Computed values

ScHfNi₂ (Cmmm) by HSE06 => mean atomic volume 15.8 Å3/atom